Task: estimate the r²SCAN result for Hf3Zr2Sb2 in C2/m.
Answer: interband ε2 (0.5 eV) 62, interband ε2 (0.75 eV) 36, interband ε2 (1 eV) 27, interband ε2 (1.25 eV) 24, interband ε2 (1.5 eV) 23 and interband ε2 (2 eV) 19

Q: What does r2SCAN+rVV10 give for monoclinic La₆P₂TeSe₃ in C2/m?
A: The electrons per atom (filled shells, La 5d) is 2.1, the electrons per atom (filled shells, La 4f) is 0.2, the band centre from the Fermi level (filled shells, La 4f) is -2.42 eV, the electrons per atom (filled shells, P 3p) is 3.8, the band centre from the Fermi level (filled shells, P 3p) is -2.74 eV and the electrons per atom (filled shells, Te 5s) is 1.5.

Task: estimate the r2SCAN+U result for trigonal PbInNpBr₆ in P3̄1c.
Answer: mean Bader basin volume (Pb) 25.7 Å³, mean Bader basin volume (In) 33.6 Å³, mean Bader basin volume (Np) 22.6 Å³ and mean Bader basin volume (Br) 43.5 Å³

Q: What does r²SCAN give for monoclinic Cu₃Ga₄ in C2/m?
A: The volume is 15.0 Å³/atom.

Q: What does r²SCAN give for tetragonal Ca₅AgGa₄ in P4/mmm?
A: The energy of formation is -0.44 eV/atom.

Q: What does r2SCAN+rVV10 shifted to the HSE06 gap give for monoclinic Cs₄H₂BrCl in P2/m?
A: The onset of direct absorption at 1 per μm is 4.32 eV, the calculated onset above band gap is 0.25 eV, the onset of direct absorption at 10 per μm is 4.66 eV, the direct absorption at 589 nm is 0.00 per μm and the efficiency of an ideal solar cell 0.5 μm thick by direct absorption is 0.0 %.

Task: estimate the r²SCAN result for CoPt6Zn in P4/mmm.
Answer: quadrupole coupling size (Zn) 0.975 MHz and highest NQR line (Zn) 0.293 MHz

Task: estimate the r²SCAN result for Sc3CS2 in Immm.
Answer: reflectance (450 nm) 31 %, reflectance (550 nm) 31 %, reflectance (633 nm) 26 % and reflectance (650 nm) 25 %

Q: What does r2SCAN with spin–orbit coupling give for FrK4Cl5 in Immm?
A: The valence spin splitting is 0.00 meV, the valence spin splitting coefficient α is 0.00 eV Å, the conduction spin splitting is 0.00 meV and the conduction spin splitting coefficient α is 0.00 eV Å.

Q: What does r2SCAN+rVV10 give for triclinic C₁₇H₁₇N₃O₃ in P1̄?
A: The distance to the next valence band is 0.37 eV.

Task: estimate the r2SCAN+rVV10 result for orthorhombic La₂BiCuSe₅ in Cmc2₁.
Answer: bulk modulus 70 GPa

Q: What does r2SCAN with spin–orbit coupling give for tetragonal Sr₂CaTi₃O₉ in P4/mmm?
A: The valence spin splitting is 0.00 meV, the valence spin splitting coefficient α is 0.00 eV Å, the conduction spin splitting is 0.00 meV and the conduction spin splitting coefficient α is 0.00 eV Å.